Computed values

MoP4 (space group C2/c, No. 15)
functional: r2SCAN+rVV10//rev-vdW-DF2
remark: not checked against measurements
energy of formation (from solid Mo and black phosphorus): -0.4 eV per atom

β-Ga2O3 (space group C2/m, No. 12), oxygen divacancy, 3-fold Ga-coordinated O site (mean distance 1.91 Å) and 3-fold Ga-coordinated O site (mean distance 1.87 Å), total magnetic moment 1 μB for q = +3 and 0 μB for q = +2, metastable configuration for q = +3
functional: DFT-r2SCAN
remark: one charge is never the lowest (negative U); the pair isn't bound at some charges; one charge would lose its carrier to a band; the host also self-traps holes; such barriers missed their lab check, and real ones can be far lower
classical capture barrier from the configuration-coordinate curves (hole capture at charge +2): 0.31 eV

polar orthorhombic (Pca21) ZrO2 with Ce on 18.8% of the cation sites, stress-free, one quasi-random Zr26Ce6O64 cell, uniform polarization reversal through the tetragonal structure
functional: DFT-r2SCAN
remark: the same calculation in r2SCAN+rVV10 missed its lab check; real films switch at far lower fields
intrinsic coercive field from the path's steepest slope (forward): 3.7 MV/cm
intrinsic coercive field from the path's steepest slope (backward): 3.7 MV/cm

O vacancy with added H near the interface of SiO2 on the polar faces of GaN, 0.7 Å inside the a-SiO2 layer, measured from interface 1 with the Ga-face (0001) of GaN
functional: HISS
remark: one site in one model; a metastable level in HSE06; the same calculation in HSE06 missed its lab check
transition level above valence band of GaN (+1/0): 3.31 eV

reaction Al(CH3)3* → Al(CH3)2* + CH3* on Al/Ni-terminated NiAl(110) precovered with 1.8 (Cp) per nm², 1.64 nm² surface supercell
functional: harmonic transition-state theory on optB88-vdW//rev-vdW-DF2
remark: the same calculation in rev-vdW-DF2 missed its lab check on clean surfaces' barriers; may be too fast, as any rise to the separated fragments isn't counted
log10 of the forward rate constant in s⁻¹ (200 °C): 7.5
log10 of the forward rate constant in s⁻¹ (300 °C): 8.4
log10 of the forward rate constant in s⁻¹ (400 °C): 9.0
log10 of the reaction probability per collision from the gas (300 °C, if the layer doesn't block it): -0.1

Si(100)-(2×1), with one H on each dimer atom, reaction Ru(tmm)(CO)3 → Ru(tmm)(CO)2* + CO (Ru(tmm)(CO)3 = tricarbonyl(trimethylenemethane)ruthenium), 1.18 nm² cell
functional: HSE06-D3(BJ)//r2SCAN+rVV10
remark: not checked against measurements
reaction energy (from the separated reactants to the adsorbed products): 0.12 eV
reaction energy (from the separated reactants to the separated products): 0.35 eV
desorption energy of the gaseous product: 0.23 eV

B solute at a symmetric Σ11 (113)/[1-10] tilt boundary in BCC Mo, solute coverage of 1.01 nm⁻²
functional: DFT-PBEsol
remark: the same calculation in r2SCAN missed its lab check
segregation energy from its most stable site in bulk Mo (negative if bound) (most stable site): -3.74 eV

H/O/TiN(111) with a full O layer on the next-layer N sites and an H:O ratio of 1:3, H sitting on O, reaction O-H* + MoO2Cl2 → O-MoOCl2(OH)* at a full inhibitor layer of trimethoxy(propyl)silane (bound by Si(nPr)(OMe)3 + H* → SiC5H13O2* + CH4O; 1.8 per nm²), 1.62 nm² supercell, gas pressure 10 Pa
functional: transition-state theory on optB88-vdW//r2SCAN+rVV10
remark: not checked against measurements; from a constrained structure, not a true saddle; the adsorbed precursor is ionized, so this holds only at about one per cell; with estimated vibrations
log10 of the rate constant of the reaction from the adsorbed state in s⁻¹ (400 °C): 11.8

fully H-covered 4H-SiC(0001) with one adatom on each top Si site, MoOCl4 adsorbed, 0.98 nm² surface unit cell
functional: transition-state theory on optB88-vdW//r2SCAN+rVV10
remark: not checked against measurements; an electron probably moves on adsorption; on the hexagonally stacked one of this polytype's two terraces
log10 of the rate constant of molecular desorption in s⁻¹ (150 °C): 11.3
log10 of the rate constant of molecular desorption in s⁻¹ (250 °C): 12.3
log10 of the rate constant of molecular desorption in s⁻¹ (350 °C): 12.9

hexagonal close-packed Ru
functional: r2SCAN+SOC + Boltzmann transport
phonon-limited resistivity at 673 K (along a): 17.6 μΩ cm
phonon-limited resistivity at 673 K (along c): 13.4 μΩ cm
phonon-limited resistivity at 673 K (averaged over directions): 15.9 μΩ cm

Os2Al3 (space group I4/mmm, No. 139), (110)-oriented single crystal, current direction [1-10], completely diffuse boundary scattering at the surfaces
functional: r2SCAN + a Boltzmann size-effect model
remark: not checked against measurements; its bulk resistivity comes from a calculation that missed its lab check
thin-film resistivity at 295 K (5 nm thick): 26.0 μΩ cm
thin-film resistivity at 295 K (10 nm thick): 18.6 μΩ cm
thin-film resistivity at 295 K (20 nm thick): 14.3 μΩ cm

aqueous conversion of [Fe(C6H4O2)2(H2O)2]⁻ (distorted octahedral, sextet, ligand bound by 4 phenolic O) to [Fe(C6H4O2)(C6H5O2)(OH)(H2O)]⁻ (square pyramidal, sextet, ligand bound by 3 phenolic O, protonated at phenolic O), balanced by liquid water; ligand, in any protonation state: catecholate
functional: LC-ωPBE-D3(BJ)/SMD//B3LYP-D4 with no outer waters
remark: not checked against measurements
standard Gibbs energy change at 25 °C: 8.9 kJ/mol